DFT results

bond scission CH$_{3}$CH$_{2}$I(a) → CH$_{3}$CHI(a) + H(a) on Ru(0001) with an ethylbenzene adlayer of 1.3 molecules/nm², 1.59 nm² cell, PhEt: ethylbenzene
functional: harmonic transition-state theory on optB88-vdW//rev-vdW-DF2
remark: the same calculation in rev-vdW-DF2 missed its lab check on clean surfaces' barriers; any barrier to entering the layer is left out; further bonds break past the saddle
log10 of the reactive sticking coefficient at 300 °C, neglecting site blocking by the layer: -3.6

fragmentation of surface-bound Ir(CH$_{2}$CHCH$_{2}$)$_{3}$ into surface-bound Ir(CH$_{2}$CHCH$_{2}$)$_{2}$ and CH$_{2}$CHCH$_{2}$ on the (111) face of iridium initially covered by 1.9 CH$_{2}$CHCH$_{2}$/nm², supercell area of 1.61 nm²
functional: harmonic transition-state theory on r²SCAN+rVV10//rev-vdW-DF2
remark: the same calculation in rev-vdW-DF2 missed its lab check on clean surfaces' barriers; any barrier to entering the layer is left out; may be too fast, as any rise to the separated fragments isn't counted
log10 of the reactive sticking coefficient at 300 °C, neglecting site blocking by the layer: 0.0